Calculated properties

In2AlNSb2 [I-4m2] by r2SCAN => density of electronic states g(E) within roughly 0.2 eV on either side of the Fermi level 0.182 states/eV per atom
ScInGa2N4 [P2/m], +3% uniaxial strain along [001] by HSE06 => computed direct gap Eg,dir 1.911 eV
YCuSn [P4/nmm] by PBEsol => in-plane ρλ product 22.70 10⁻¹⁶ Ω m², ρ0 × λ (∥ c) 34.54 10⁻¹⁶ Ω m², polycrystalline Poisson's ratio ν (Hill average) 0.290, longitudinal sound velocity vl (polycrystalline) 4.407 km/s, transverse elastic wave velocity in the polycrystal 2.397 km/s, ΘD (elastic) 287.2 K
Cs4Cu4Te3Se [Cm] by PBEsol => conduction-band effective mass 0.32 m_0